Calculated properties

Within r2SCAN, Ca4IrBi [C2/c] is found to have a density of states at the Fermi energy including spin-orbit interaction of 0.43 per eV per atom.
Within r2SCAN, PtZn2 [Immm] is found to have a density of states at the Fermi energy including spin-orbit interaction of 0.26 per eV per atom and a SOC-corrected cohesive energy of 3.15 eV per atom.
Within r2SCAN, tetragonal lanthanum cobalt antimonide (La₆Co₁₃Sb) [I4/mcm] is found to have a density of states at the Fermi energy including spin-orbit interaction of 0.72 per eV per atom.
Within r2SCAN, cubic Ca₁₂Zn₆Sn intermetallic [Im3̄] is found to have a density of states at the Fermi energy including spin-orbit interaction of 0.51 per eV per atom.
Y2Pt9Zn [P4/mmm] was studied in r2SCAN, where its density of states at the Fermi energy including spin-orbit interaction equals 0.71 per eV per atom and its SOC-corrected cohesive energy equals 5.44 eV per atom.
Within r2SCAN, cubic tin silicide (SnSi₂₃) [Pm3̄n] is found to have a density of states at the Fermi energy including spin-orbit interaction of 0.19 per eV per atom.
cubic MgCu₄Au intermetallic [F4̄3m] was studied in r2SCAN, where its density of states at the Fermi energy including spin-orbit interaction equals 0.32 per eV per atom.
trigonal strontium tin nitride (Sr₉Sn₃N₂) [P3̄m1] was studied in r2SCAN, where its density of states at the Fermi energy including spin-orbit interaction equals 0.46 per eV per atom.
Within r2SCAN, tetragonal calcium platinum arsenide (CaPtAs) [I4₁md] is found to have a density of states at the Fermi energy including spin-orbit interaction of 0.31 per eV per atom.
Within r2SCAN, monoclinic ytterbium tin niobium oxide (Yb₂SnNbO₆) [C2/m] is found to have a density of states at the Fermi energy including spin-orbit interaction of 1.03 per eV per atom.
orthorhombic cesium thallium antimonide (CsTl₂Sb) [Cmcm] was studied in r²SCAN+rVV10, where its density of states at the Fermi energy including spin-orbit interaction equals 0.14 per eV per atom.
Within r²SCAN+rVV10, hexagonal barium gallium antimonide (Ba₆GaSb₂) [P6̄2m] is found to have a density of states at the Fermi energy including spin-orbit interaction of 0.61 per eV per atom.
Within r2SCAN, tetragonal calcium palladium antimonide (CaPd₄Sb₂) [P4₂/mnm] is found to have a density of states at the Fermi energy including spin-orbit interaction of 0.51 per eV per atom.
TaPd8 [I4/mmm] was studied in r2SCAN, where its density of states at the Fermi energy including spin-orbit interaction equals 0.61 per eV per atom.
VAg2Au8 [P-1] was studied in r2SCAN, where its density of states at the Fermi energy including spin-orbit interaction equals 0.35 per eV per atom.
orthorhombic Ta₄Cr₃Fe intermetallic [Pmmm] was studied in r2SCAN, where its density of states at the Fermi energy including spin-orbit interaction equals 0.59 per eV per atom and its SOC-corrected cohesive energy equals 5.61 eV per atom.
Within r2SCAN, tetragonal Ti₂Ru₃Sn intermetallic [P4/mmm] is found to have a density of states at the Fermi energy including spin-orbit interaction of 0.21 per eV per atom.
Within r2SCAN, monoclinic LaNiAu intermetallic [C2/m] is found to have a density of states at the Fermi energy including spin-orbit interaction of 0.65 per eV per atom.
Within r2SCAN, tetragonal SrPd₂Sn₂ intermetallic [P4/nmm] is found to have a density of states at the Fermi energy including spin-orbit interaction of 0.47 per eV per atom.
Within r2SCAN, tetragonal zirconium gold germanide (Zr₄AuGe) [P4/mcc] is found to have a density of states at the Fermi energy including spin-orbit interaction of 0.95 per eV per atom.
Within r2SCAN, monoclinic yttrium palladium antimonide (Y₂Pd₉Sb₃) [C2/c] is found to have a density of states at the Fermi energy including spin-orbit interaction of 0.38 per eV per atom.
Within r2SCAN, orthorhombic Y₁₂Co₅Sn intermetallic [Immm] is found to have a density of states at the Fermi energy including spin-orbit interaction of 0.49 per eV per atom.
monoclinic lanthanum silver telluride (La₄AgTe₃) [P2/c] was studied in r²SCAN+rVV10, where its density of states at the Fermi energy including spin-orbit interaction equals 0.82 per eV per atom.
orthorhombic Fe₃Pt intermetallic [Cmcm] was studied in r2SCAN, where its density of states at the Fermi energy including spin-orbit interaction equals 0.62 per eV per atom and its SOC-corrected cohesive energy equals 4.90 eV per atom.
Within r2SCAN, CeSn2S4 [Cmcm] is found to have a density of states at the Fermi energy including spin-orbit interaction of 0.79 per eV per atom.
Within r2SCAN, orthorhombic Hf₄MnGa₃ intermetallic [Pmm2] is found to have a density of states at the Fermi energy including spin-orbit interaction of 0.60 per eV per atom.
Within r2SCAN, hexagonal uranium ruthenium antimonide (URuSb) [P6̄2m] is found to have a density of states at the Fermi energy including spin-orbit interaction of 0.70 per eV per atom.
trigonal Ba₆PtAu intermetallic [P3̄1c] was studied in r2SCAN, where its density of states at the Fermi energy including spin-orbit interaction equals 0.70 per eV per atom.
Within r2SCAN, tetragonal La₂AgZn₃Sn₄ intermetallic [P4̄m2] is found to have a density of states at the Fermi energy including spin-orbit interaction of 0.25 per eV per atom.
Within r2SCAN, orthorhombic yttrium platinum selenide (Y₆PtSe₄) [Cmcm] is found to have a density of states at the Fermi energy including spin-orbit interaction of 0.41 per eV per atom.
Within r2SCAN, Zn6Ga12Sn [R-3m] is found to have a density of states at the Fermi energy including spin-orbit interaction of 0.35 per eV per atom.
Within r2SCAN, tetragonal barium nickel gold nitride (Ba₂NiAuN) [P4/mmm] is found to have a density of states at the Fermi energy including spin-orbit interaction of 0.45 per eV per atom.